First-principles data

compound & space group & case & functional & remark & result \\
\hline
GdTi0.5Sc0.5O3 & Pnma & random alloy & r2SCAN+U & - & average magnitude of the local Gd spin moment (atomic spheres) 6.84 Bohr magnetons; average magnitude of the local Ti spin moment (atomic spheres) 0.67 Bohr magnetons \\
8H-SiC & - & point defect V(Si), 2b site (1/3, 2/3, 0.12), under the growth conditions most favorable for the defect & r2SCAN with HSE06 band edges & - & formation energy in the +2 charge state with the Fermi level at the valence band maximum 3.08 eV; formation energy in the +1 charge state with the Fermi level at the valence band maximum 4.56 eV; formation energy in the 0 charge state with the Fermi level at the valence band maximum 6.98 eV; formation energy in the -1 charge state with the Fermi level at the valence band maximum 8.37 eV; formation energy in the -2 charge state with the Fermi level at the valence band maximum 10.96 eV; formation energy in the -3 charge state with the Fermi level at the valence band maximum 13.93 eV \\
Ag2MgSiSe3S & Cm & Ni on Mg's site & HSE06 & - & ε(-1/0) − Ev 1.17 eV; Ec − ε(-1/0) 0.73 eV \\
C14H10AgN5O3S2 & P2/c & (001) surface, ending in H over N, from the bulk band edges & HSE06 & - & electron affinity 3.33 eV \\
pyrochlore Y2Ti2O7 & Fd-3m & (110) surface, ending in half a plane of YTi over 2 O, from the bulk band edges & HSE06 & - & electron affinity 2.53 eV \\
NaBS₂ & #167 & point defect V(Na) & r2SCAN with HSE06 band edges & further charges may be stable & number of unpaired electrons in the 0 charge state 1; number of unpaired electrons in the -1 charge state 0.00 \\
Ba2CaTeO6 & Fm-3m & (110) surface, ending in 2 O over Ba2CaTeO2 & r2SCAN & - & γ_surf 1.26 J m-2 \\
Ta₉Co₂S₆ & #189 & Mn at infinite dilution & r2SCAN & it replaces Co; with a chemical potential of -0.43 eV for the replaced atom & solution energy relative to the elemental solute 0.15 eV \\
MgCu₂SiTe₄ & #121 & point defect V(Mg), growth conditions most conducive to defect formation & r2SCAN+rVV10 with HSE06 band edges & further charges may be stable & formation energy in the -1 charge state with the Fermi level at the valence band maximum 1.46 eV; formation energy in the -2 charge state with the Fermi level at the valence band maximum 1.84 eV \\
NaLuS2 & R-3m & interstitial Na & DD-RSH-CAM & - & ε(0/+1) − Ev 3.96 eV; Ec − ε(0/+1) 0.05 eV \\
Hf₃Ba₄O₁₀ (105) & #139 & terminated by a half layer of Ba₂O over O & r2SCAN & - & energy of occupied surface states above the valence band maximum 0.54 eV; energy of the lowest unoccupied surface state below the CBM 1.26 eV; directionally averaged tensile surface stress 0.7 N/m \\
Na2LuMoO4(PO4) & Ibca & Mg on Na's site & r2SCAN with HSE06 band edges & further charges may be stable & ε(0/+1) − Ev 3.47 eV; Ec − ε(0/+1) 2.25 eV \\